Q: What does HSE06 give for HCoO2 (R-3m) (remark: doubtful: it includes the strain energy of another functional's geometry)?
A: The E$_{form}$ is -1.31 eV atom⁻¹.

Q: What does r2SCAN give for triclinic BaAg$_2$SiSTe$_3$ (P1)?
A: The E$_{form}$ is -0.73 eV atom⁻¹.

Task: estimate the r²SCAN+rVV10 result for hexagonal Zr$_3$Ni$_4$Si$_2$ (P-62m).
Answer: E$_{form}$ -0.71 eV atom⁻¹

Task: estimate the PET-OMat-S+D3(BJ) (machine-learned potential) result for LaH2I (P-3m1).
Answer: E$_{form}$ -1.13 eV atom⁻¹

Task: estimate the r²SCAN+D3(BJ)+SOC result for orthorhombic Sc$_3$Au$_3$Zn$_2$Sn (Amm2) (remark: doubtful: it includes the strain energy of another functional's geometry).
Answer: E$_{form}$ -0.75 eV atom⁻¹

Task: estimate the PBEsol result for tetragonal Ti$_4$Fe$_2$PdPtSb$_4$ (I-4).
Answer: E$_{form}$ -0.69 eV atom⁻¹

Task: estimate the PBEsol result for rhombohedral GeSi$_8$C (R3m).
Answer: E$_{form}$ 0.20 eV atom⁻¹

Q: What does rVV10 give for rhombohedral RbLaTl2Br6 (No. 146) (remark: doubtful: it relaxed to a cell whose proportions differ from the given one's by over 8%)?
A: The E$_{form}$ is -1.72 eV atom⁻¹.

Q: What does r2SCAN give for stannite Cu$_2$HgGeS$_4$?
A: The E$_{form}$ is -0.38 eV atom⁻¹.

Q: What does N12 give for tetragonal AgCuAl$_2$Te$_4$ (I-42m) (remark: doubtful: it includes the strain energy of another functional's geometry)?
A: The E$_{form}$ is -0.23 eV atom⁻¹.

Task: estimate the PBEsol result for monoclinic CoIrCu4In6 (No. 12).
Answer: E$_{form}$ 0.07 eV atom⁻¹

Q: What does HSE06 give for monoclinic Hg$_3$Mg$_6$Se$_4$S$_2$Te$_3$ (Cm)?
A: The E$_{form}$ is -0.98 eV atom⁻¹.

Q: What does PET-OMat-S (machine-learned potential) give for tetragonal PtAuPdCu$_3$ (I4/mmm)?
A: The E$_{form}$ is -0.12 eV atom⁻¹.

Task: estimate the PBEsol result for tetragonal V$_3$Cr$_5$ (P4/mmm).
Answer: E$_{form}$ -0.09 eV atom⁻¹

Q: What does rev-vdW-DF2 give for hexagonal Hf$_4$C$_2$AsTe (P-6m2) (remark: doubtful: it includes the strain energy of another functional's geometry)?
A: The E$_{form}$ is -1.00 eV atom⁻¹.

Q: What does r²SCAN+D3(BJ) give for a 2D sheet of monoclinic NbWS$_2$Te$_2$ (Cm) (1L)?
A: The E$_{form}$ is -0.62 eV atom⁻¹.

Q: What does r²SCAN+rVV10 give for ζ-Cu$_{10}$Sn$_3$ (P6$_3$/m)?
A: The E$_{form}$ is 0.01 eV atom⁻¹.

Q: What does PBEsol give for monoclinic CaMg$_2$Cu$_2$ (C2/m)?
A: The E$_{form}$ is -0.08 eV atom⁻¹.

Q: What does r2SCAN give for SrRuPb2O6 (P21/c) (remark: doubtful: it includes the strain energy of another functional's geometry)?
A: The E$_{form}$ is -1.60 eV atom⁻¹.

Task: estimate the BEEF-vdW result for monoclinic TiPt$_2$Zn$_2$ (C2/m) (remark: doubtful: it includes the strain energy of another functional's geometry).
Answer: E$_{form}$ -0.57 eV atom⁻¹

Q: What does MACE-MPA-0+D3(BJ) (machine-learned potential) give for triclinic Mg$_2$AgAuIn$_2$Te$_6$ (P1)?
A: The E$_{form}$ is -0.36 eV atom⁻¹.

Q: What does PBEsol give for orthorhombic Ti$_5$Ni$_6$Al (Immm)?
A: The E$_{form}$ is -0.44 eV atom⁻¹.

Task: estimate the WC result for tetragonal MgLaPd$_2$Al (P4/nmm) (remark: doubtful: it includes the strain energy of another functional's geometry).
Answer: E$_{form}$ -0.73 eV atom⁻¹

Q: What does PBEsol+D3(BJ) give for tetragonal LaAu$_2$GaSi (P4/nmm) (remark: doubtful: it includes the strain energy of another functional's geometry)?
A: The E$_{form}$ is -0.76 eV atom⁻¹.

Q: What does PET-MAD-S 1.6 (machine-learned potential) give for rhombohedral ordered BaS$_{0.25}$Se$_{0.75}$ (R-3m)?
A: The E$_{form}$ is -2.43 eV atom⁻¹.

Q: What does HSE06 give for monoclinic PtCu$_3$Zn (C2/m) (remark: doubtful: it includes the strain energy of another functional's geometry)?
A: The E$_{form}$ is -0.24 eV atom⁻¹.

Q: What does MACE-MPA-0 (machine-learned potential) give for orthorhombic NbNi$_2$ (Cmcm)?
A: The E$_{form}$ is -0.26 eV atom⁻¹.

Task: estimate the PET-OMAD-S (machine-learned potential) result for InGaAl4SbAs5 (Cm).
Answer: E$_{form}$ -0.29 eV atom⁻¹

Task: estimate the r2SCAN result for cubic Y$_6$Lu$_2$O (Fm-3m).
Answer: E$_{form}$ -0.65 eV atom⁻¹

Q: What does BLYP give for SrY3In2 (Pmc21) (remark: doubtful: it includes the strain energy of another functional's geometry)?
A: The E$_{form}$ is -0.32 eV atom⁻¹.

Task: estimate the LDA result for orthorhombic Co$_6$HfZr$_2$Si$_6$ (Fmmm) (remark: doubtful: it includes the strain energy of another functional's geometry).
Answer: E$_{form}$ -0.90 eV atom⁻¹

Task: estimate the HSE06 result for rhombohedral Hf$_4$Ti$_3$CN$_6$ (R3m).
Answer: E$_{form}$ -1.68 eV atom⁻¹